Calculations on BaGe7N10 [Pc, No. 7] with DFT (r2SCAN) yield a B0 of 126 GPa.

Calculations on Hf6ON2 [P-31m, No. 162] with the Boltzmann equation for a metal (r2SCAN, scaled by Ziman's formula, with PBEsol's spin-orbit correction) yield a r2SCAN Ziman electron-phonon resistivity at 77 K, SOC-corrected where applicable of 18.87 uOhm cm.

Calculations on Rb2SiS3 [C2/m] with strained cells' stresses (r2SCAN) yield a longitudinal (P-wave) modulus fed into AMSET of 29 GPa.

Calculations on HgZn2Te3 [Imm2, No. 44] (temperature: 300) with DFT (r2SCAN) yield a largest eigenvalue of κ_lat (r2SCAN, phonon BTE, T = 300 K) of 2.78 W/mK, an isotope-pure κph at T = 300 K, averaged over directions (BTE, r2SCAN) of 2.31 W/mK, a 4-phonon to total scattering rate ratio for heat-carrying modes (phonon BTE, r2SCAN, 300 K) of 24.9 %, a mean free path above which phonons carry half of the heat at 300 K (Boltzmann transport, r²SCAN) of 96.7 nm, a lattice contribution to the thermal conductivity along a at 300 K (Boltzmann transport, r2SCAN functional) of 2.78 W/mK and a BTE-calculated b-direction phonon thermal conductivity κph at 300 K in r2SCAN of 2.00 W/mK.

Calculations on CaLaCrMoO6 [Pc] with hybrid DFT (HSE06) yield a calculated min. direct gap of 1.57 eV.

Calculations on Ba4Ga2O7 [P21/c, No. 14] with DFT (r2SCAN) yield a calculated E_gap of 4.13 eV.

With r2SCAN+rVV10, we obtain for Hf2NbTe2 [I4/mmm, No. 139] a cell volume per atom of 24.0 Å³/atom.

With hybrid DFT (HSE06), we obtain for CuZn2AlS4 [I-4, No. 82] an E_f of -0.97 eV/atom.